{"compound": "HfZrNi4B4", "space_group": "Cmmm", "system": "+3.6% shear strain between [001] and [010]", "method": "optB88-vdW", "calculated band gap [eV]": 0.00}
{"compound": "hexagonal WSi2", "space_group": "P6222", "system": "+1.6% uniaxial strain along [11-20]", "method": "N12", "energy relative to the unstrained cell [meV/atom]": 3.573, "uniaxial stress, positive in tension [GPa]": 5.497}
{"compound": "Bi2SiO5", "space_group": "Cmc21", "system": "+2.4% shear strain between [001] and [010]", "method": "DD-RSH-CAM+SOC", "calculated band gap [eV]": 4.67}
{"compound": "CsKIn2O2", "space_group": "Cm, no. 8", "system": "shear strain of +2.4% between the [001] and [010] directions", "method": "GLLB-SC", "calculated smallest direct gap [eV]": 2.543}
{"compound": "TaVMn", "space_group": "Imma", "method": "HSE", "remark": "without LO-TO splitting", "top optical phonon [cm-1]": 414}
{"compound": "KNaZrCl6", "space_group": "I-4", "method": "GGA-PBEsol", "energy of formation [eV/atom]": -1.93}
{"compound": "TeAsI", "space_group": "P63mc, no. 186", "method": "rVV10", "remark": "without LO-TO splitting", "top optical phonon [cm-1]": 206}
{"compound": "InGa4P2As3", "space_group": "R3m, no. 160", "system": "under biaxial strain of +1.2% in the (0001) plane", "method": "PBEsol+D3(BJ)", "calculated smallest direct gap [eV]": 0.384}
{"compound": "LuPdSi", "space_group": "P63/mmc", "method": "DFT-LDA", "remark": "doubtful", "density of states within about 0.2 eV of the Fermi level [states/eV per atom]": 0.646}
{"compound": "FeNi5Te6", "space_group": "R-3, no. 148", "method": "GGA-PBEsol", "bulk modulus [GPa]": 114}
{"compound": "Rb2AuInBr4", "space_group": "P2/m, no. 10", "method": "GGA-PBEsol", "remark": "without LO-TO splitting", "top optical phonon [cm-1]": 218}
{"compound": "Sc2SbTe", "space_group": "P4/mmm, no. 123", "method": "LDA+SOC", "density of states within about 0.2 eV of the Fermi level [states/eV per atom]": 0.528, "mean Fermi velocity [10⁵ m/s]": 5.059}
{"compound": "LiAuO2", "space_group": "Cmcm, no. 63", "method": "GGA-PBEsol", "calculated band gap [eV]": 0.84}
{"compound": "Ag4SSe", "space_group": "P4mm, no. 99", "method": "r²SCAN", "mean electron mass [m_e]": 0.21}
{"compound": "Sr4Au4Bi3Sb", "space_group": "P-43m", "method": "MGGAC", "remark": "doubtful", "density of states within about 0.4 eV of the Fermi level [states/eV per atom]": 0.086}
{"compound": "Na2PbHgCl6", "space_group": "R3", "system": "+0.75% uniaxial strain along [1-100]", "method": "HSEsol+SOC", "calculated smallest direct gap [eV]": 3.540}